Simulation summary

At the r²SCAN level, N solute at a Σ7 (111) twist boundary in fcc Cu (one solute atom per 1.16 nm²) (remark: not checked against measurements) shows a free-surface segregation energy from an interstitial site in bulk Cu (negative if bound) (solute at its most stable site on either fracture surface) of -0.69 eV.